DFT results

| Crystal | Symmetry | System | Theory | Remark | Work function change relative to the clean surface [eV] |
|---|---|---|---|---|---|
| cubic copper | Fm-3m, No. 225 | zinc impurity atom on the (100) facet, substitutional Zn on a mid-terrace top-layer Cu site of unreconstructed vicinal (9 -1 1), 11.4 Å wide terraces, one Zn every 7.6 Å along the [011] step direction | DFT-PBEsol | converged only to about 0.04 eV | -0.04 |
| cubic cobalt metal | Fm-3m, No. 225 | H atom adsorption on the (111) surface, unreconstructed vicinal (332), close-packed B-type steps (triangular microfacet), terrace width 11.3 Å, one H per 7.3 Å of step length, H in an fcc site at the step, bound to 2 step-edge and 1 terrace Co | DFT-PBEsol | converged only to about 0.04 eV | 0.05 |
| cubic iridium | Fm-3m, No. 225 | cobalt impurity atom on the (111) facet, substitutional Co in the topmost Ir layer at the base of a close-packed step (type B, triangular microfacet), Co–Co spacing 8.1 Å along the step, unreconstructed vicinal (332) with 12.5 Å terraces | DFT-PBEsol | converged only to about 0.04 eV | 0.11 |